DFT results

[MS0] monoclinic HfZrMoO₆ in Cm (remark: doubtful: it includes the strain energy of another functional's geometry): energy of mixing from Zr2MoO6 and Hf2MoO6 in the C2/m structure = 0.626 meV/atom